Calculated properties

With PBEsol, we obtain for a neutral cobalt vacancy (V_{Co}) in ScMnCo2C [P2/m] (30 atoms/cell) a D(E) averaged from about 0.4 eV below to about 0.4 eV above EF of 0.805 states/eV per atom, a spin polarization around the Fermi energy of -37.86 %, a net spin magnetic moment per cell of 11.26 μB and a largest local spin magnetic moment μ_spin of 1.315 μB.

Calculations on Sr2MgBi2 (110) [Cmc2_1] (9.4 Å thick layer) with r2SCAN yield a CBM depth below vacuum of 2.4 eV.

With HSE06, we obtain for LaYBi (001) [I4/mmm] (8.9 Å thick layer) a calculated energy gap of 0.0 eV.

Calculations on antimony at the selenium position (Sb_{Se}) in Bi3SeS3 [P2_1/m] (1-in-4 replacement) with LDA yield a D(E) averaged from about 0.4 eV below to about 0.4 eV above EF of 0.309 states/eV per atom.

Calculations on germanium at the carbon position (Ge_{C}) (next to 1 Mo and 3 Si) in WMoSi3C5 [R3m] (1-in-20 replacement) with r2SCAN yield an a of 3.118 Å, a unit-cell parameter c of 41.70 Å, a ⟨d⟩ from the doped site to its 4 NNs of 2.288 Å and a change in cell volume per atom of 3.016 %.

With PBEsol, we obtain for a neutral Mn-on-Fe antisite in Mn2FeGa [P4/mmm] (32-atom cell) a D(E) averaged from about 0.4 eV below to about 0.4 eV above EF of 0.951 states/eV per atom, a spin polarization around the Fermi energy of 18.94 %, a net spin magnetic moment per cell of 43.82 μB and a largest local spin magnetic moment μ_spin of 1.923 μB.

With r2SCAN, we obtain for gallium at the zinc position (Ga_{Zn}) in ScCo2ZnGe2 [P-3m1] (1-in-6 replacement) a substitution energy of -0.1 eV.

Calculations on W5Mo7 [C2/m] with r2SCAN yield a minimum distance between any two atoms of 2.731 Å.

Calculations on Hg6SeSTe4 [Cm] with PBEsol yield an E_f of -0.1 eV atom⁻¹.

Calculations on Y3Cu2Zn4 (001) [C2/m] (22.7 Å thick layer) with PBEsol yield a calculated energy gap of 0.0 eV.

With r²SCAN+SOC, we obtain for a neutral carbon vacancy (V_{C}) (next to 6 Ti) in Hf2Ti3Al2C3 [R-3m] (40 atoms/cell) a D(E) averaged from about 0.4 eV below to about 0.4 eV above EF of 0.374 states/eV per atom.

With PBEsol, we obtain for Cs2GeF2Cl4 [I4/mmm] (remark: doubtful) a harmonic average of the effective mass of holes over crystal directions of 1.460 m_0.